diaspore (HAlO2) in Pnma, orthorhombic, (010) face, 5.7 Å thick; WC; ionization potential (IP) 7.3 eV
Zr2SiGeO8 in I-4, tetragonal, neutral V_Zr center (site 2 of 2), 24-atom supercell, referenced to the pure elements; LDA (remark: doubtful: it includes the strain energy of another functional's geometry); E_form 17.6 eV